{"compound": "CsHg4As3", "space_group": "P4/mmm", "method": "DFT-r2SCAN", "remark": "doubtful", "density of states N(E) averaged over approximately EF ± 0.2 eV [states/eV per atom]": 0.266}
{"compound": "D022 NbPd3", "space_group": "No. 139", "method": "DFT-PBE", "density of states N(E) averaged over approximately EF ± 0.2 eV [states/eV per atom]": 0.494, "mean carrier speed at the Fermi energy [10⁵ m/s]": 4.424}
{"compound": "AgNi", "space_group": "No. 156", "method": "DFT-PBEsol", "density of states N(E) averaged over approximately EF ± 0.2 eV [states/eV per atom]": 1.118, "mean carrier speed at the Fermi energy [10⁵ m/s]": 2.511, "degree of spin polarisation around EF [%]": -65.98, "maximum site-projected spin moment [μ_B]": 0.546}
{"compound": "Zr3Ga2", "space_group": "No. 127", "method": "RPBE", "density of states N(E) averaged over approximately EF ± 0.2 eV [states/eV per atom]": 1.109}